{"compound": "monoclinic LiYO2", "method": "an optimally tuned hybrid (PBE-based, with a spin-orbit correction)", "calculated Eg^dir − Eg (optimally tuned hybrid) [eV]": 0.00}
{"compound": "rhombohedral Bi6MoO12", "space_group": "R-3", "method": "an optimally tuned hybrid (PBE-based, with a spin-orbit correction)", "calculated Eg^dir − Eg (optimally tuned hybrid) [eV]": 0.37}